Simulation summary

## 2L AlSe with parallel GaSe-type layers, sliding AbbA BccB → AbbA CaaC, bottom-up stacking notation, uppercase anions
r2SCAN+rVV10 results
remark: not checked against measurements
energy of a shear domain wall (Frenkel-Kontorova model): 0.638 eV/nm
energy of a tensile domain wall (Frenkel-Kontorova model): 1.042 eV/nm
width of a tensile domain wall (Frenkel-Kontorova model): 7.73 nm

## WSSe homobilayer with atomic sequence Se-W-S-S-W-Se from the bottom, on the sliding pathway from AbA BcB to AbA CaC, out-of-plane pressure of 4 GPa, stacking labeled bottom to top, anions in uppercase
rev-vdW-DF2 results
remark: not checked against measurements; sensitive to the choice of valence shells
energy of a shear domain wall (Frenkel-Kontorova model): 1.540 eV/nm
energy of a tensile domain wall (Frenkel-Kontorova model): 2.423 eV/nm
width of a tensile domain wall (Frenkel-Kontorova model): 4.09 nm

## MoSSe homobilayer with atomic sequence S-Mo-Se-Se-Mo-S from the bottom, on the sliding pathway from AbA BcB to AbA CaC, biaxially strained by +2%, stacking written from the bottom layer up, anion sites capitalized
optB86b-vdW results
remark: not checked against measurements; sensitive to the choice of valence shells
energy of a shear domain wall (Frenkel-Kontorova model): 0.860 eV/nm
energy of a tensile domain wall (Frenkel-Kontorova model): 1.387 eV/nm
width of a tensile domain wall (Frenkel-Kontorova model): 5.96 nm

## α-In2Se3-type In2S3 bilayer with the fourfold sides facing outward, sliding AbBcA BaCcB → AbBcA CbAaC, biaxially strained by +2%, stacking written from the bottom layer up, anion sites capitalized
r2SCAN+rVV10 results
remark: not checked against measurements
energy of a shear domain wall (Frenkel-Kontorova model): 0.760 eV/nm
energy of a tensile domain wall (Frenkel-Kontorova model): 1.381 eV/nm
width of a tensile domain wall (Frenkel-Kontorova model): 5.74 nm

## bilayer of H-WSeTe (Se-W-Te from the bottom) on H-WSeTe (Te-W-Se from the bottom) sliding from AbA BcB to AbA CaC stacking, bottom-up stacking notation, uppercase anions
rev-vdW-DF2 results
remark: not checked against measurements; sensitive to the choice of valence shells
energy of a shear domain wall (Frenkel-Kontorova model): 0.981 eV/nm
energy of a tensile domain wall (Frenkel-Kontorova model): 1.518 eV/nm
width of a tensile domain wall (Frenkel-Kontorova model): 5.83 nm